SnZn2O3 in Cm, no. 8; r2SCAN+rVV10; calculated energy band gap: 1.56 eV
ZnHgSeTe in Pmm2, +1% biaxial strain in the (100) plane, other dimensions held; PBE+D3; calculated energy band gap: 0.00 eV